Calculated properties

At the DFT-PBE level, Zr₃CN₂ (Immm) ([001] axis strained uniaxially by -1%) shows a density of states within about 0.2 eV of the Fermi level of 0.283 states/eV per atom, an energy relative to the unstrained cell of 1.466 meV/atom and a uniaxial stress, positive in tension of -3.913 GPa.